{"formula": "NaAgSbAs", "sg": "Pna21", "case": "temperature: 300", "xc": "Boltzmann equation in r2SCAN", "mean lattice thermal conductivity at 300 K by the Boltzmann equation in r2SCAN [W/(m K)]": 0.78, "lattice thermal conductivity in its worst direction at 300 K by the Boltzmann equation in r2SCAN [W/(m K)]": 0.62, "ratio of the best direction's lattice thermal conductivity to the worst's at 300 K by the Boltzmann equation in r2SCAN": 1.55, "mean width of the phonons, as a share of their frequency, at 300 K by the Boltzmann equation in r2SCAN [%]": 5.34, "share of the lattice thermal conductivity that is tunnelling between modes at 300 K by the Boltzmann equation in r2SCAN [%]": 16.47}
{"formula": "V9CON7", "sg": "P-6m2", "case": "spin-orbit: if heavy", "xc": "r²SCAN", "phonon-limited resistivity at 300 K along the best direction in r2SCAN, with any correction for spin-orbit coupling [μΩ cm]": 21.90, "ratio of the highest to the lowest resistivity by direction in r2SCAN, with any correction for spin-orbit coupling": 1.07, "phonon-limited resistivity at 77 K by Ziman's formula in r2SCAN, with any correction for spin-orbit coupling [μΩ cm]": 0.73, "rise of the phonon-limited resistivity with temperature at 300 K [% per K]": 0.568, "Drude lifetime of the electrons at 300 K in r2SCAN, with any correction for spin-orbit coupling [fs]": 91.0, "plasma energy in r2SCAN, with any correction for spin-orbit coupling [eV]": 1.55}
{"formula": "CeBaO₃", "sg": "R-3, #148", "xc": "HSE06", "calculated band gap [eV]": 4.17, "experiment": "CeBaO3 (perovskite, Pnma): band gap 3.2 eV"}
{"formula": "CdI", "sg": "P-3m1, #164", "xc": "r²SCAN", "electronic permittivity by r2SCAN": 5.17}